Computed values

PBEsol predicts that CaRu2S5O [Cm] (remark: doubtful: the cell and its end members may not have kept one structure) has an excess enthalpy over a mechanical mixture of P-31m CaRu2O6 and P-31m CaRu2S6 of 35.65 meV/atom.